Calculated properties

* Ba5SnS6 [C2/m]: r2SCAN+rVV10 formation energy -2.1 eV per atom
* Ti₅WIn₂ [I4/mmm]: r2SCAN mean Bader charge (Ti) 0.87 e, mean Bader charge (W) -2.36 e, mean Bader charge (In) -0.99 e
* Ta₆NbW₅ [Immm]: r2SCAN states at the Fermi level 0.85 per eV per atom
* SrYS₂ [P4/mmm]: r2SCAN mean Bader charge (Sr) 1.43 e, mean Bader charge (Y) 1.80 e, mean Bader charge (S) -1.61 e
* SrAg₁₀In₂ [Fmmm]: r2SCAN nearest neighbours (Ag–Ag) 2.78 Å, nearest neighbours (In–In) 2.81 Å, nearest neighbours (Sr–Ag) 3.42 Å
* LiHg₂CdF₈ [P1̄]: r2SCAN nearest neighbours (Li–F) 1.94 Å, nearest neighbours (Hg–F) 2.16 Å, nearest neighbours (Cd–F) 2.25 Å
* C₁₆H₈Cl₂N₂O₂S₂ [P1̄]: r2SCAN+rVV10 energy above hull 279 meV/atom, cohesive energy 5.31 eV/atom, density 1.83 g/cm³
* K₂TeO₄ (dipotassium tellurate) [Fddd]: r2SCAN electron density of states mass 0.65 m_e, effective density of conduction states at 300 K 1.3e+19 per cm³, distance to the next conduction band 1.17 eV, hole mass 9.2 m_e, hole density of states mass 13 m_e, effective density of valence states at 300 K 1.1e+21 per cm³